When N3 Nb2 Ta1 (Imm2) is calculated with rev-vdW-DF2, the theoretical minimum direct band gap is 0.679 eV.